Simulation summary

La2GeBr2 (P-3m1) was studied in rev-vdW-DF2, where its V/N equals 33.1 A^3/atom.
CdSiP2 (I-42d) (+1.5% biaxial strain in the (001) plane) was studied in PBEsol, where its V/N equals 21.2 A^3/atom.
Ge3S5Te (P3m1) was studied in rev-vdW-DF2, where its ΔEf equals -0.26 eV atom⁻¹.
Pb4STe3 (R3m) was studied in LDA (remark: doubtful: it includes the strain energy of another functional's geometry), where its ΔEf equals -0.38 eV atom⁻¹.
Within rev-vdW-DF2, TiSn2VSe3S5 (Pm) is found to have an electronic DOS in a window of about ±0.4 eV centered on the Fermi energy of 0.415 states/eV per atom, a spin polarization around the Fermi energy of 30.03 % and a maximum local spin moment of 0.976 μ_B.
YReNi4 (F-43m) (on the lattice of YMnNi4) was studied in LDA, where its net spin moment equals 0.46 Bohr magnetons per atom.
Within LDA, Al3P2As (P3m1) is found to have a second-order elastic constant C13 of 45.88 GPa, a second-order elastic constant C33 of 163.9 GPa, a second-order elastic constant C44 of 39.71 GPa, a ν_VRH of 0.275, an empirically predicted hardness HV of 6.816 GPa and a longitudinal sound velocity vl (polycrystalline) of 7.088 km s⁻¹.
Within PBEsol, CaNi2As2 (P4/nmm) is found to have a V/N of 15.9 A^3/atom.
La3Cu3Sb4 (I-43d) was studied in HSE06, where its calculated band gap equals 0.53 eV.
Within GLLB-SC, InAl5As3P3 (P3m1) (-2.25% uniaxial strain along [11-20], other dimensions held) is found to have a mh* (harmonic average over directions) of 0.329 mₑ.
SrAl2ZrO6 (R32) was studied in rigid-ion Morse (force field) (remark: without LO-TO splitting), where its maximum zone-center phonon frequency (no LO-TO splitting) equals 903 cm-1.
Within WC, Ag2BiGaS4 (I-42m) is found to have a calculated minimum direct band gap of 0.950 eV.